First-principles data

formula & symmetry & system & theory & remark & result \\
\hline
Ga$_{4}$PdSc & P2$_{1}$/m & Hg$_{Ga}$ (10-fold site), 1 in 16 & r²SCAN & - & electronic DOS in a window of about ±0.4 eV centered on the Fermi energy 0.292 states/eV per atom \\
Br$_{6}$Li$_{2}$MnTl (100) & P$\bar{1}$ & 15.6 Å film & HSE & doubtful: the cells may differ in a second way, such as a distortion that only some of them made, so their differences needn't come from the stated change & ionization potential (IP) 7.4 eV \\